Calculations on interstitial O near the interface of amorphous ZrO2 on amorphous Al2O3 (2.7 Å into the amorphous ZrO2 from interface 1, bonded to 1 Al + 1 O at charge +2, bonded to 3 Al at charge -2) with DFT (r2SCAN) (remark: one site in one model; the glass itself may hold the carrier; includes a wider rearrangement of the stack; the defect moves or rebonds away from this site; its depth differs with its charge; the same calculation in HSE06 missed its lab check) yield a +1/0 trap level above the valence band edge of amorphous ZrO2 of 0.28 eV.
With DFT (r2SCAN), we obtain for vacant O site near the boundary between non-crystalline ZrO2 and non-crystalline SiO2 (z = 2.0 Å into a-ZrO2 (z = 0 at interface 2), bonding neighbors: 3 Zr) (remark: one site in one model; a metastable level in HSE06; the glass itself may hold the carrier; not converged with the cell's size; the same calculation in HSE06 missed its lab check) a +1/0 trap level above the valence band edge of amorphous ZrO2 of 3.72 eV.